Simulation summary

trigonal Cd2OS [P3m1] (at 1.5 GPa) was studied in r2SCAN+D3(BJ)+SOC, where its calculated band gap equals 0.00 eV. monoclinic CdHgZn2Te4 [Cm] was studied in DFT (PBEsol), where its formation energy per atom equals -0.32 eV/atom. Within DFT (PBEsol), CrRh2 [Cmcm] (remark: without LO-TO splitting) is found to have a top zone-centre optical mode of 277 cm⁻¹. Ti2MoAl [P42/mmc] was studied in HSEsol, where its cell volume per atom equals 15.5 Å^3/atom. orthorhombic Ca3MgAg5La3 [Imm2] was studied in HISS, where its calculated band gap equals 0.00 eV. monoclinic Ba2Ca2Ag4As3P [Cm] was studied in PET-MAD-S 1.6 (machine-learned potential), where its Voigt–Reuss–Hill shear modulus equals 31.75 GPa, its isotropic Young's modulus in the Voigt–Reuss–Hill (VRH) scheme equals 79.94 GPa, its highest Γ-point phonon frequency of the simulation cell equals 247.7 cm⁻¹, its alloy formation enthalpy from the P-3m1 parent compounds BaCaAg2As2 and BaCaAg2P2 equals 2.034 meV/atom, its Poisson's ratio from the Hill-averaged bulk and shear moduli equals 0.259 and its polycrystalline longitudinal sound velocity equals 4.073 km/s. Within DFT-LDA, cubic HfAuLi2 [F-43m] (remark: without LO-TO splitting) is found to have a top zone-centre optical mode of 407 cm⁻¹. Within PET-MAD-S 1.6 (machine-learned potential), cubic KNaCdSn [F-43m] is found to have a formation energy per atom of -0.21 eV/atom. AlB2-type YSi2 (+1.6% uniaxial strain along [0001], other dimensions held) was studied in DFT (PBEsol) (remark: without LO-TO splitting), where its top zone-centre optical mode equals 415 cm⁻¹. Within SevenNet-l3i5 (machine-learned potential), Pt2Mo-type MoNi2 [Immm] is found to have a formation energy per atom of -0.11 eV/atom. Within HSE06 hybrid DFT, MgTlBiCl6 [P312] (+2.4% biaxial strain in the (11-20) plane, other dimensions held) is found to have a calculated direct gap E_g,dir of 4.642 eV, an energy difference ΔE with respect to the unstrained lattice of 3.812 meV/atom and an average in-plane normal stress (+ tensile, − compressive) of 0.742 GPa. laitakarite (Bi4Se3) [R-3m] was studied in DFT-LDA, where its frequency of the lowest Γ-point optical mode (negative values denote imaginary frequencies) equals 30.04 cm⁻¹. trigonal Ge2Si3C3 [P3m1] (+3% shear strain between [11-20] and [1-100]) was studied in HSE06 hybrid DFT, where its calculated band gap equals 0.00 eV. Within LDA (VWN), hexagonal CdAgBi [P6_3mc] (on the lattice of SrAgBi) is found to have a N(E) within ~0.2 eV of E_F of 0.320 states/eV per atom. rhombohedral BaCu3 [R-3m] was studied in r2SCAN meta-GGA, where its cell volume per atom equals 21.3 Å^3/atom. Ir2PbGe [P-6m2] was studied in SCAN+rVV10 (remark: doubtful), where its N(E) within ~0.4 eV of E_F equals 0.411 states/eV per atom.